## Al_6 on TiN(111):F, with F in all sites of the next N layer, lowest form found, unreacted with the surface
RPBE results
remark: the same calculation in r2SCAN+rVV10 missed its lab check; rests on an intact structure that is metastable against reacting with the surface; a cluster changed between flat and heaped in this method; an idealized termination
E_form per atom (vs. bulk metal): 1.29 eV
per-atom atomization energy of the supported cluster, to free atoms and the bare surface: 1.87 eV
fragmentation energy into adsorbed clusters of 4 and 2 atoms: 3.35 eV
fragmentation energy into adsorbed clusters of 3 and 3 atoms: 3.42 eV

## NTa2 (P-31m, #162), Pt atom occupying a Ta lattice site
RPBE on r²SCAN geometries results
remark: not checked against measurements
solution energy of Pt relative to bulk Pt and bulk Ta: 2.25 eV

## HfO2 (Pca21), N on O's site next to N on O's site, charge -1, spin 1/2, on the O site with 3 Hf at a mean 2.10 Å and the O site with 4 Hf at a mean 2.18 Å, about C1 symmetry, nucleus: O with 3 Hf at 2.05 to 2.13 Å, 2.81 Å from the atom with the most spin
hybrid DFT (HSE06) results
remark: this charge is never the stable one; the electron may be partly the host's own
net p-electron spin within the atom's projector augmented-wave sphere: 0.019 electrons

## aq. reaction producing SiH2F(NH2) + SiH4 from HF + SiH2(NH2)(SiH3), undissociated molecules at 1 mol/L in pure water, no explicit solvent
LC-ωPBE-D3(BJ)/SMD//B3LYP-D4 results
remark: checked against only a few measurements; the continuum hydrates HF too weakly
ΔG_rxn at 25 °C: -141.3 kJ mol⁻¹